| compound | system | functional | remark | initial-state chemical shift of the O 1s binding energy from its mean in the defect-free film [eV] | initial-state ΔBE(O 1s) vs. the same atom without the defect [eV] |
|---|---|---|---|---|---|
| amorphous indium gallium zinc oxide with an atomic ratio of In:Ga:Zn = 5:1:3 | O atom (bonded to 2 In and 2 Zn; 3.95 Å from the defect) at interstitial H (charge -1; as a hydroxyl; nearest metals Ga at 2.4 Å, Ga at 2.5 Å, In at 2.6 Å, Zn at 3.0 Å and In at 3.1 Å) | r²SCAN | not checked against measurements; a learned potential made the glass; it may ionize in a larger cell; metals trap two of the electrons, and in HSE06 such forms are almost never as stable as charge +1; includes a lasting rearrangement of the glass; without the cell's charged background, about 0.2 eV higher per unit of positive charge; with the core hole its sign may differ | 0.23 | 0.42 |